Computed values

At the r2SCAN level, a carbon-on-nitrogen substitution in ordered Ga₀.₁₂₅Al₀.₈₇₅N (space group Cm, #8) (ordered alloy, 2a site coordinated by 3 Al and 1 Ga at an average distance of 1.91 Å) shows a distance from the C atom to its nearest neighbour, N (charge +3) of 1.21 Å and a displacement of the C atom from the lattice site (charge +3) of 2.22 Å.